L11 NiCu | DFT-LDA | E_form 0.00 eV atom⁻¹
TlCu2TaS4 [No. 40], +2.4% biaxial strain in the (001) plane, other dimensions held | GGA-PBEsol (remark: doubtful) | direction-averaged hole mass mh (harmonic mean) 1.180 m_e